HSE06 gives LiClO4 (space group F-43m, No. 216) a calculated lowest direct bandgap of 7.80 eV.